## Cu native-oxide surrogate, Cu$_{2}$O(100) with 5.6 bridging OH per square nanometer, reaction C4H12NOSi* + H2O → C4H13NOSi + OH* at a full inhibitor layer of bis(dimethylamino)dimethylsilane (bound by SiMe2(NMe2)2 + H* → SiC4H12N* + C2H7N; 1.4 per nm²), 1.43 nm² supercell
r2SCAN+rVV10 results
remark: this method missed its lab check on layers' densities and losses
reaction energy to the adsorbed products, relative to the separated reactants: 0.71 eV
reaction energy to the fully separated products, referenced to the separated reactants: 0.82 eV
gaseous product desorption energy: 0.11 eV

## Al(CH$_{3}$)Br_ads → Al(CH$_{3}$)_ads + Br_ads on aluminum-terminated Al$_{3}$Ta(110)
RPBE//rev-vdW-DF2 results
remark: this method puts whole depositions too far uphill
ΔE$_{rxn}$ (species adsorbed separately): 0.32 eV

## SiClI* ⟶ SiI* + Cl* at the Si-terminated (011) facet of PtSi (lattice constants b < a < c)
rev-vdW-DF2 results
remark: not checked against measurements
ΔE$_{rxn}$ (species adsorbed separately): -0.51 eV

## the reaction CH2OH* → CHOH* + H* on Al-terminated Al3Ti(110)
RPBE//rev-vdW-DF2 results
remark: not checked against measurements
ΔE$_{rxn}$ (species adsorbed separately): 1.00 eV